First-principles data

substitutional N on the O site in amorphous In-Ga-O (In:Ga = 1:1), at an O site originally bonded to Ga at 1.82 Å, In at 2.03 Å, Ga at 2.11 Å | HISS (remark: a learned potential made the glass; not checked against measurements, and a related check on crystals missed; a single hole may be bound too weakly; one site in one model; includes a lasting rearrangement of the glass) | donor ionization energy (+1/0) 1.09 eV | trap depth E_c − E_t (0/-1) 1.25 eV | trap level E_t − E_v (+1/0) 2.63 eV | acceptor ionization energy (0/-1) 2.47 eV